Simulation summary

Sb2CS (R3m) by PET-MAD-S 1.6 (machine-learned potential) → C11 106.3 GPa, C12 52.49 GPa, C13 9.68 GPa, C33 190.4 GPa, C44 -15.31 GPa
Ni3Al2 (P4/mmm), +2.25% biaxial strain parallel to (001) by PBEsol → ε⊥ (normal to the (001) plane) -2.607 %
W2MoO9 (Cmmm), -1.5% biaxial strain in the (001) plane by PBEsol → theoretical Eg 0.25 eV
MoWS2Se2 (P-6m2), +0.75% biaxial strain in the (0001) plane by PET-MAD-S 1.6+D3(BJ) (machine-learned potential) → strain energy Es 1.965 meV atom⁻¹, avg. in-plane stress (+ = tension) 2.072 GPa
Sn2S3Se (Ima2) by PBEsol → maximum distance from Sn to its first-shell neighbors 2.692 Å
corundum-type V2O3 by PBE+D2 (remark: doubtful) → DOS within ~0.2 eV of EF 0.352 states/eV per atom, DOS spin polarization near EF 40.16 %
Be2YNbSi2 (P-3m1), +2% (0001) biaxial strain, out-of-plane dimension fixed by r2SCAN → DOS within ~0.2 eV of EF 0.204 states/eV per atom
SiCO4 (P21), +2.4% biaxial strain in the (001) plane, other dimensions held by WC → theoretical direct band gap 5.869 eV
scheelite-type NaReO4, +2.4% biaxial strain parallel to (001) by PBEsol → ε⊥ (normal to the (001) plane) -1.939 %
B3Al3P5As (Pmm2) by PBE → ΔHf -0.22 eV/atom
Ta6PtAl (Pm-3) by PET-OMAD-S (machine-learned potential) → bulk modulus B0 195 GPa
Hf2VNbN4 (P-6m2) by PET-MAD-S 1.6 (machine-learned potential) → C44 161.3 GPa, Poisson's ratio from the Hill-averaged bulk and shear moduli 0.220, longitudinal sound velocity vl (polycrystalline) 6.818 km/s, polycrystalline transverse sound velocity 4.087 km/s, Debye temperature ΘD from the average sound velocity 613.9 K